compound, symmetry, theory, result
hexagonal Ni2SnSb, No. 187, r²SCAN, bulk modulus 128 GPa
CoNb2Se6, C2/m, r2SCAN+rVV10, Co 3d projected DOS at the Fermi level (states/eV per Co atom) 0.29; Nb 4d projected DOS at the Fermi level (states/eV per Nb atom) 0.16; Se 4p projected DOS at the Fermi level (states/eV per Se atom) 0.078
C10H12ClN3O, P-1, r2SCAN+rVV10, magnitude of CQ(Cl) 4.44 MHz; Cl NQR frequency ν_NQR (highest line) 2.44 MHz
hexagonal TiNi6In, No. 187, r²SCAN, avg. Bader charge (Ti) 1.45 e; avg. Bader charge (Ni) -0.34 e; avg. Bader charge (In) 0.58 e
orthorhombic Ti2AlB2, No. 65, r²SCAN, formation energy -0.8 eV atom⁻¹
BaSrGa2Ge2, P63/mmc, r²SCAN, Ba-site Vzz -1.15 ×10²¹ V/m²; η of the EFG at Ba 0.00; magnitude of CQ(Ba) 6.56 MHz; Ba NQR frequency ν_NQR (highest line) 3.28 MHz; Sr-site Vzz 2.65 ×10²¹ V/m²; η of the EFG at Sr 0.00
trigonal SrMgPt2Ga2, No. 164, r²SCAN, magnitude of CQ(Mg) 4.53 MHz; Mg NQR frequency ν_NQR (highest line) 1.36 MHz; Ga-site Vzz 8.21 ×10²¹ V/m²; η of the EFG at Ga 0.00; magnitude of CQ(Ga) 33.9 MHz; Ga NQR frequency ν_NQR (highest line) 17.0 MHz
rhombohedral MgHfF6, No. 148, r²SCAN, atomic volume 15 Å^3/atom
monoclinic La3CoPd, No. 14, r²SCAN, mean atoms-in-molecules (AIM) basin volume for La 26.5 Å3; mean atoms-in-molecules (AIM) basin volume for Co 20.5 Å3; mean atoms-in-molecules (AIM) basin volume for Pd 32.0 Å3
brannerite-type MnV2O6, C2/m, r2SCAN+U, mean atoms-in-molecules (AIM) basin volume for Mn 9.8 Å3; mean atoms-in-molecules (AIM) basin volume for V 6.6 Å3; mean atoms-in-molecules (AIM) basin volume for O 13.1 Å3
orthorhombic NbIr6Al5, No. 71, r²SCAN, unscreened plasma energy of the conduction electrons 4.60 eV; smallest eigenvalue of the unscreened plasma frequency tensor 2.29 eV; solar energy absorption of an opaque layer 46 %; T_lum (film thickness 10 nm) 24 %; spectral extent of optical hyperbolicity 0.36 eV; avg. Im ε_inter for λ from 800 to 2500 nm 21
trigonal LiCdScBr6, No. 163, r2SCAN+rVV10, energy separation between the two highest valence bands 0.02 eV